{"formula": "ordered In₀.₅Ga₀.₅S", "case": "2D slab", "xc": "HSE06@PBE", "ionization energy [eV]": 6.90}
{"formula": "MgAg₆Cl₈", "sg": "Fm3̄m", "case": "neutral silver vacancy, 30-atom cell", "xc": "PBE0", "calculated max. energy gap near E_F [eV]": 2.846, "calculated E_gap (HOMO-LUMO) [eV]": 0.000, "total spin magnetic moment of the cell [Bohr magnetons]": 0.992, "largest atomic spin magnetic moment [Bohr magnetons]": 0.100}
{"formula": "WO₂F₂", "sg": "Cmcm", "case": "2D slab, 2 layers", "xc": "rev-vdW-DF2", "ionization energy [eV]": 9.00}
{"formula": "ordered Ga₀.₅Al₀.₅P", "sg": "P4̄m2", "case": "(100)-oriented surface, 9.7 Å film", "xc": "DFT-PBEsol", "electron affinity (EA) [eV]": 4.49}
{"formula": "TaW₂", "sg": "Fmmm", "case": "(001)-oriented surface, 13.5 Å film", "xc": "DFT-PBE", "remark": "doubtful: it includes the strain energy of another functional's geometry", "γ_surf [J/m2]": 3.13}
{"formula": "CuSn4", "sg": "Ccce", "xc": "DFT (LDA)", "remark": "doubtful: it includes the strain energy of another functional's geometry", "heat of formation [eV atom⁻¹]": -0.02}
{"formula": "Cu", "case": "(110) thin film, about 9 Å thick, with Ni for the outermost Cu", "xc": "DFT-PBEsol", "work function φ [eV]": 4.68}
{"formula": "hexagonal close-packed Zn", "case": "(101̄0)-oriented surface, 13.7 Å film", "xc": "DFT-PBE", "mean NN distance [Å]": 2.626, "film thickness (nucleus to nucleus) [Å]": 11.76, "separation of the closest pair of atoms [Å]": 2.626}
{"formula": "CeZrO2S2", "sg": "R3m", "xc": "DFT (LDA)", "remark": "doubtful", "m_h* (harmonic average over directions) [m0]": 1.102}
{"formula": "InGa2AlO6", "sg": "Cm", "case": "neutral O vacancy (next to 1 Ga and 2 In), 30-atom cell", "xc": "HSE06@PBE", "calculated max. energy gap near E_F [eV]": 3.676, "calculated E_gap (HOMO-LUMO) [eV]": 3.676}
{"formula": "ordered ZnTe₀.₇₅Se₀.₂₅", "sg": "P4̄3m", "xc": "Stillinger-Weber (force field)", "isotropic shear modulus μ (Hill approximation) [GPa]": 25.77, "VRH Young's modulus [GPa]": 68.20, "Γ-point frequency of the computational cell's topmost phonon branch [cm^-1]": 301.7, "formation energy referenced to the F4̄3m phases of ZnSe and ZnTe [meV/atom]": 10.24}
{"formula": "Li₂HfO₃", "sg": "C2/c", "case": "(010)-oriented surface, 4.5 Å film", "xc": "HSE06@PBE", "electron affinity (EA) [eV]": 2.31}